DFT results

## BaCuP in I41md
DFT (LDA) results
calculated band gap: 0.2 eV

## Al1 Mg1 Y1 in Imma
HISS results
calculated band gap: 0.0 eV

## Ga1 Pd7 in Fm-3m
r2SCAN+SOC results
calculated band gap: 0.0 eV

## B2NP in P-4m2
HSE06@PBE results
calculated band gap: 1.3 eV

## ZnAlPSe in R3m, +0.8% biaxial strain in the (0001) plane
DFT-HSE06 results
calculated band gap: 2.9 eV

## Co1 V5 in P2/m
HSEsol results
calculated band gap: 0.0 eV

## Al2 In3 N8 Sc3 in P2/m
SG4 results
calculated band gap: 1.9 eV

## I2 O2 Pb2 Zn1 in C2/m, at the lattice parameters of Pb2CdO2I2
GW (G₀W₀@r2SCAN) results
calculated band gap: 3.1 eV

## InAg2Sb in R-3m
DFT-HSE06 results
remark: doubtful: it relaxed to a cell whose proportions differ from the given one's by over 8%
calculated band gap: 0.0 eV

## As4 Ge1 K4 Si1 in I222
DFT (LDA) results
calculated band gap: 0.7 eV

## Po3 S1 Sr4 in Pm-3m
DFT-HSE06 results
calculated band gap: 2.4 eV

## Ag2 C4 K1 N4 Na1 in P2/m, under an applied pressure of 4 GPa
PBE0 results
calculated band gap: 4.6 eV